DFT results

[r2SCAN meta-GGA] Mn3Ge2O10 (#12): formation energy = -1.9 eV per atom
[r2SCAN+U] La7Mo8O24 (#1): formation energy = -2.8 eV per atom
[r2SCAN+rVV10] Cs4Zr15C12S6 (#147): formation energy = -1.2 eV per atom
[r2SCAN meta-GGA] Cs2P2S6 (#71): formation energy = -0.8 eV per atom
[r2SCAN meta-GGA] Na3CdSbO5 (#2): formation energy = -1.7 eV per atom
[r2SCAN meta-GGA] LiBa2Sr4CuZnSc4O10Te4 (#21): formation energy = -2.8 eV per atom
[r2SCAN+rVV10] Mg8MoCd7Sn16As32 (#81): formation energy = -0.3 eV per atom
[r2SCAN+U] CuMg6Ni11O18 (#1): formation energy = -1.8 eV per atom
[r2SCAN meta-GGA] MgMn3Au2Te12 (#10): formation energy = -0.3 eV per atom
[GGA-PBEsol] YNb27V26C54 (#164): formation energy = -0.5 eV per atom
[r2SCAN+rVV10] Sc2Se3 (#70): formation energy = -2.0 eV per atom
[HSE06 hybrid DFT] LuV2O6 (#2): formation energy = -2.9 eV per atom
[r2SCAN+rVV10] Ba7AgGa5Se15 (#159): formation energy = -1.6 eV per atom
[SCAN] ordered Mg0.5Zn0.5O (#65): formation energy = -2.2 eV per atom
[r2SCAN meta-GGA] NaTe2 (#140): formation energy = -0.5 eV per atom
[r2SCAN meta-GGA] CsPd4AlGe2 (P4/mmm): formation energy = -0.4 eV per atom
[r2SCAN meta-GGA] Mg2Hf3N2 (R-3m): formation energy = -1.1 eV per atom
[r2SCAN meta-GGA] Li7Ag32AuF40 (P1): formation energy = -1.5 eV per atom
[r2SCAN+rVV10] Al2SnS4 (#56): formation energy = -1.0 eV per atom
[r2SCAN meta-GGA] ScPt7 (Cmmm): formation energy = -0.6 eV per atom
[HSE06 hybrid DFT] Lu6Ge4O17 (#13): formation energy = -2.9 eV per atom
[GGA-PBEsol] Zr2Sn (#194): formation energy = -0.5 eV per atom
[r2SCAN+rVV10] La (C2/m): formation energy = 0.0 eV per atom
[r2SCAN meta-GGA] LiAl5O2N4 (#26): formation energy = -2.1 eV per atom